{"compound": "MgYScIn", "space_group": "F-43m", "method": "AM05", "mean density of states in a window of roughly ±0.2 eV centred on EF [states/eV per atom]": 0.779, "average electron speed at the Fermi level [10⁵ m/s]": 2.594}